Compound & Symmetry & Case & Theory & Total energy per atom referenced to zero strain [meV atom⁻¹] & Average in-plane stress (σxx + σyy)/2 (tensile > 0) [GPa] \\
\hline
orthorhombic Ge₂N₂O & Cmc2₁ & +1.6% biaxial strain in the (001) plane, other dimensions held & PBE & 4.659 & 3.295 \\